First-principles data

Crystal  Symmetry  Method  Remark  Result
TaVCr₄Ga₂ intermetallic  I4/mmm  DFT (PBEsol)  doubtful  B0 178 GPa
Ta₄AlSi (tantalum aluminum silicide)  I422  DFT-LDA  -  D(E) averaged from about 0.4 eV below to about 0.4 eV above EF 0.612 states/eV per atom
K₂GaInO₄ (potassium gallium indium oxide)  P2/m  r2SCAN meta-GGA  -  Ga-site bond length averaged over the 6 nearest neighbours 2.077 angstrom
Al₂AsIn₂P₃  P3m1  r2SCAN+rVV10  -  calculated lowest direct band-gap energy E_dir 1.536 eV
BeS (beryllium sulfide)  P3̄m1  optB86b-vdW  -  lowest ω_opt(Γ) (< 0 if imaginary) 162.0 1/cm
Sn3Si3Ge2  Cm  HSE06 hybrid DFT  -  E_form 0.1 eV/atom
HfVGe (hafnium vanadium germanide)  P4/nmm  HSE06 hybrid DFT  -  D(E) averaged from about 0.2 eV below to about 0.2 eV above EF 0.272 states/eV per atom
BaAgBr₆ (barium silver bromide)  R3̄m  DFT-LDA  doubtful: it includes the strain energy of another functional's geometry  E_form -1.2 eV/atom
VIr₂Zn intermetallic  P4/mmm  TM  -  E_form -0.4 eV/atom
In₂O₁₁Si₃Sn  P1  HSE06+D3(BJ)  without LO-TO splitting  ω_max(Γ) 1130 1/cm
NaYSe₂ (sodium yttrium selenide)  P3̄m1  r2SCAN meta-GGA  -  calculated density 4.317 g/cc; average nearest-neighbour interatomic distance 2.920 angstrom; cell parameter a 4.082 angstrom; lattice parameter c 7.194 angstrom; Y-site bond length averaged over the 6 nearest neighbours 2.873 angstrom
Sr₂PtO₄ (strontium platinum oxide)  Imma  DFT (PBEsol)  -  shear sound speed (polycrystalline) 1.643 km/s; ΘD (elastic) 221.4 K